Computed values

[transition-state theory on r²SCAN+rVV10] pristine Cu(111), reaction [C6H3N3]H* + RuO4 → [C6H3N3]ORuO2(OH)* at a full inhibitor layer of benzotriazole (bound by benzotriazole → C6H4N3* + ½ H2; 4.7 per nm²), 1.48 nm² supercell, gas pressure 10 Pa (remark: not checked against measurements; from a constrained structure, not a true saddle; the adsorbed precursor is ionized, so this holds only at about one per cell; with estimated vibrations): log10 of the net rate per site in s⁻¹, ignoring competing reactions (150 °C) = -0.5, log10 of the net rate per site in s⁻¹, ignoring competing reactions (250 °C) = -0.4, log10 of the net rate per site in s⁻¹, ignoring competing reactions (350 °C) = -0.2
[transition-state theory on ωB97M-V//r²SCAN+rVV10] amorphous HfO2 with 6.7 OH/nm², reaction O-H* + InCp → O-In* + CpH (InCp = (cyclopentadienyl)indium) at a full inhibitor layer of (dimethylamino)trimethylsilane (bound by SiMe3(NMe2) + H* → SiC3H9* + C2H7N; 2.5 per nm²), 1.19 nm² supercell, gas pressure 10 Pa (remark: not checked against measurements; one patch of a glass that a learned potential made; with estimated vibrations): log10 of the net rate per site in s⁻¹, ignoring competing reactions (150 °C) = -6.7, log10 of the net rate per site in s⁻¹, ignoring competing reactions (250 °C) = -5.4, log10 of the net rate per site in s⁻¹, ignoring competing reactions (350 °C) = -4.4
[transition-state theory on optB88-vdW//r²SCAN+rVV10] bare Ru(0001), reaction Al(iBu)3 → Al(iBu)2* + iBu* (Al(iBu)3 = triisobutylaluminium) at a full inhibitor layer of aniline (bound by aniline → C6H6N* + ½ H2; 1.9 per nm²), less one molecule per cell,, 1.57 nm² cell, gas at 10 Pa (remark: not checked against measurements; from a constrained structure, not a true saddle; the product can fall back, so it assumes a further step that takes 1 s; with estimated vibrations): log10 of the net rate per site in s⁻¹, ignoring competing reactions (150 °C) = 4.2, log10 of the net rate per site in s⁻¹, ignoring competing reactions (250 °C) = 4.1, log10 of the net rate per site in s⁻¹, ignoring competing reactions (350 °C) = 3.7
[transition-state theory on rev-vdW-DF2//r²SCAN+rVV10] pristine W(110), reaction HfCl4 → HfCl3* + Cl* at a full inhibitor layer of phenylphosphonic acid (bound by PhPO3H2 → PC6H6O3* + ½ H2; 2.0 per nm²), 1.48 nm² supercell, gas pressure 10 Pa (remark: not checked against measurements; the product can fall back, so it assumes a further step that takes 1 s; with estimated vibrations): log10 of the net rate per site in s⁻¹, ignoring competing reactions (150 °C) = -4.1, log10 of the net rate per site in s⁻¹, ignoring competing reactions (250 °C) = -6.0, log10 of the net rate per site in s⁻¹, ignoring competing reactions (350 °C) = -7.2
[transition-state theory on ωB97M-V//r²SCAN+rVV10] amorphous SiO2 with 4.1 OH per nm², reaction O-H* + GaMe3 → O-GaMe2* + CH4 (GaMe3 = trimethylgallium) at a full inhibitor layer of (dimethylamino)trimethylsilane (bound by SiMe3(NMe2) + H* → SiC3H9* + C2H7N; 2.8 per nm²), less one molecule per cell,, 1.45 nm² cell, gas at 10 Pa (remark: not checked against measurements; one patch of a glass that a learned potential made; the slab has a lower form; with estimated vibrations): log10 of the net rate per site in s⁻¹, ignoring competing reactions (150 °C) = -5.6, log10 of the net rate per site in s⁻¹, ignoring competing reactions (250 °C) = -4.9, log10 of the net rate per site in s⁻¹, ignoring competing reactions (350 °C) = -4.4
[transition-state theory on r²SCAN+rVV10] TiN(100) (clean surface), reaction RuO4 → RuO3* + O* at a full inhibitor layer of 1-octanethiol (bound by OctSH → C8H17S* + ½ H2; 5.6 per nm²), less one molecule per cell,, 1.78 nm² supercell, gas pressure 10 Pa (remark: not checked against measurements; from a constrained structure, not a true saddle; the product can fall back, so it assumes a further step that takes 1 s; the reference layer relaxed to a lower form; with estimated vibrations): log10 of the net rate per site in s⁻¹, ignoring competing reactions (150 °C) = -6.1, log10 of the net rate per site in s⁻¹, ignoring competing reactions (250 °C) = -4.7, log10 of the net rate per site in s⁻¹, ignoring competing reactions (350 °C) = -3.8